| formula | space group | functional | result |
|---|---|---|---|
| CoLiSi | P4/nmm | r2SCAN meta-GGA | magnetic moment 0.00 Bohr magnetons per atom |
| AgIMnO₆ | P312 | r2SCAN+U | electron density-of-states effective mass 0.41 m_e; smallest splitting between the lowest and next conduction bands near the conduction band minimum 1.56 eV; electron effective mass in the lightest direction 0.50 m_e; heaviest principal electron mass 1.28 m_e; vertical energy gap from the conduction band edge to the next band up 1.68 eV; m*_DOS,h 1.55 m_e |
| Cu₂LiSi₂ | I4/mmm | GGA-PBEsol | theoretical energy band gap 0.00 eV |
| Cd₂O₁₂Rb₂W₃ | R3 | r2SCAN meta-GGA | ε(0) 6.8 |